Calculated properties

Calculations on B$_4$N$_3$As (P3m1) (biaxially strained by -1.2% in the (0001) plane) with DFT (r2SCAN) yield a lattice parameter a of 2.704 Å, a ρ of 4.492 g/cc and a mean NN distance of 1.614 Å. Calculations on chalcopyrite CuGaSe$_2$ (I$\bar{4}$2d) with DFT (r2SCAN) yield a lattice parameter a of 5.610 Å, a length of lattice vector c of 11.10 Å, a ρ of 5.536 g/cc, a mean NN distance of 2.415 Å and an average nearest-neighbor distance around Ga (CN = 4) of 2.432 Å. In experiments on it, a = 5.61, c = 11 Å (chalcopyrite, 298 K) and the density is 5.56 g/cm³ (chalcopyrite). With DFT-PBEsol, we obtain for AlB$_2$PAs$_2$ (Imm2) (-1% [010] uniaxial strain) a lattice parameter a of 3.509 Å, a unit-cell edge length b of 10.42 Å, a length of lattice vector c of 5.109 Å, a ρ of 4.077 g/cc, a mean NN distance of 2.062 Å and a smallest first-neighbour distance of aluminum of 2.312 Å. Calculations on NbGaF$_6$ (P312) (biaxially strained by -0.8% in the (0001) plane) with DFT-PBEsol (remark: doubtful) yield a lattice parameter a of 5.572 Å and a length of lattice vector c of 5.494 Å. Calculations on Fe$_2$Pd (Fd$\bar{3}$m) with DFT-PBEsol yield a lattice parameter a of 6.652 Å, a ρ of 9.843 g/cc and a mean NN distance of 2.487 Å. Calculations on Nb5Cr (Cmmm) (-3.6% biaxial strain in the (010) plane) with DFT (r2SCAN) yield a lattice parameter a of 4.540 Å, a unit-cell edge length b of 14.15 Å, a length of lattice vector c of 3.123 Å, a ρ of 8.553 g/cc, a mean NN distance of 2.735 Å and a smallest first-neighbour distance of chromium of 2.714 Å. Calculations on 2H-WTe$_2$ with r²SCAN+rVV10 yield a lattice parameter a of 3.539 Å, a length of lattice vector c of 14.21 Å, a ρ of 9.458 g/cc, a mean NN distance of 2.723 Å, a smallest first-neighbour distance of tungsten of 2.723 Å and a maximum first-shell bond length around tungsten of 2.723 Å. As measured, WTe2 (orthorhombic, Pmn21) has a density of 9.51 g/cm³. Calculations on Ca2Co4B4ON (Cmmm) (-1.2% uniaxial strain along [100]) with DFT (r2SCAN) yield a lattice parameter a of 4.820 Å, a unit-cell edge length b of 10.36 Å, a length of lattice vector c of 4.886 Å, a ρ of 5.299 g/cc, a mean NN distance of 1.823 Å and a smallest first-neighbour distance of oxygen of 1.565 Å.